Simulation summary

We ran PBEsol against the same mixture relaxed again on yttrium copper oxide (YCuO<sub>3</sub>) (Pbcm, no. 57) (compare: mixture) and found that its energy in PBEsol above the mixture of its competing phases is 5 meV per atom.

When Fe5Co4Al (P4/mmm) (compare: mixture) is calculated with PBEsol against the same mixture relaxed again, the energy in PBEsol above the mixture of its competing phases is 59 meV per atom.

When titanium carbide (Ti<sub>9</sub>C<sub>4</sub>) (P31m, no. 157) (compare: mixture) is calculated with PBEsol against the same mixture relaxed again, the energy in PBEsol above the mixture of its competing phases is 59 meV per atom.